First-principles data

one extra Au atom in organosilicate glass (SiCOH) with a 1:1 methyl:Si ratio, charge q = 0, average of all cells | DD-PBE0 on r2SCAN geometries (remark: not checked against measurements; the glass is a bond-switching model; a saddle is unconfirmed; a lower path may be missing) | diffusion barrier for 10 Å of travel starting at the global-minimum site: 1.11 eV
additional lanthanum atom in the amorphous WO$_{3}$ matrix, charge q = +3, average of all cells | DD-PBE0 on r2SCAN geometries (remark: not checked against measurements; a learned potential made the glass; may be too low, as a lower state was found; a lower path may be missing) | diffusion barrier for 10 Å of travel starting at the global-minimum site: 2.30 eV